| compound | space group | functional | result |
|---|---|---|---|
| Ra2MgUO6 | Fm-3m | DFT (r2SCAN) | computed minimum vertical gap between the valence and conduction bands 2.26 eV; computed fundamental gap including spin–orbit effects 1.92 eV |
| Mn2IrGe | P4/mmm | r2SCAN + spin-orbit coupling | magneto-crystalline anisotropy energy density K_MCA 4.24 MJ/m³; E_MAE 0.74 meV per magnetic atom |
| Ti3PdC | Cmcm | DFT (r2SCAN) | ε2^inter(3 eV) 12; ε2^inter(5 eV) 9.3 |
| YSc2P3 | Immm | DFT (r2SCAN) | shortest Sc–P distance 2.66 Å; shortest Y–P distance 2.73 Å |
| VCrCo | P4/nmm | DFT (r2SCAN) | average net Bader charge per V atom 0.75 e; average net Bader charge per Cr atom -0.17 e; average net Bader charge per Co atom -0.58 e |
| Ca8Ir2Cu | Cm | DFT (r2SCAN) | resistivity–mean free path product along the worst axis 49.5 ×10⁻¹⁶ Ω m² |
| K2CeU2S6 | C2/m | hybrid DFT (HSE06) | computed minimum vertical gap between the valence and conduction bands 0.67 eV |
| Mn3NiAl4 | Pmmm | DFT (r2SCAN) | DOS(EF) 0.45 per eV per atom |
| Ba2RhIr3Sn4 | P-4m2 | DFT (r2SCAN) | average volume per atom 23 A^3/atom |
| Rb6InP3S14 | C2/c | r2SCAN+rVV10 shifted to the HSE06 gap | n(589 nm) at 22° from c 2.07; refractive index at 589 nm for light polarized along b 2.10; principal refractive index at 589 nm (39° from a) 2.23 |
| C11H18N4S3 | P21 | r2SCAN+rVV10 | me* (4° from [100]) 1.8 m_e; electron effective mass along [010] 5.7 m_e; me* at 4° from the ab-plane normal 7.0 m_e |
| Rb4PdAs2S8 | P-1 | r2SCAN+rVV10 | energy above the hull (EAH) 0.0 meV/atom; cohesive energy 3.42 eV per atom; ρ 3.35 g/cm3 |
| La4CuGa12 | Im-3m | DFT (r2SCAN) | shortest Cu–Ga distance 2.70 Å; nearest-neighbour Ga–Ga distance 2.83 Å; shortest La–Ga distance 3.15 Å |
| Gd3Sb5O12 | I-43m | DFT (r2SCAN) | me* (DOS) 8.0 m_e; conduction band effective density of states Nc at 300 K 5.7e+20 cm^-3; CB1–CB2 separation within the CBM spin channel 0.00 eV; opposite-spin CB edge relative to the overall CB minimum 0.01 eV; hole effective mass mh* 6.7 m_e; density-of-states mass md* for holes 11 m_e |
| LaPtGa | Pnma | DFT (r2SCAN) | shear modulus 26.0 GPa; elastic modulus (E) 71.8 GPa; Poisson's ratio ν 0.38; ρ 10.3 g/cm3; bulk modulus (K) 99.4 GPa; A^U 0.57 |
| CrFe2Ir | I4/mmm | DFT (r2SCAN) | unscreened plasma frequency 5.01 eV; square root of the mean-square Fermi velocity 4.01 ×10⁵ m/s; ρ0λ product 8.63 ×10⁻¹⁶ Ω m²; lowest Drude plasma frequency 4.94 eV; max. plasma freq. 5.15 eV; figure of merit ρλ along the optimal transport axis 8.25 ×10⁻¹⁶ Ω m² |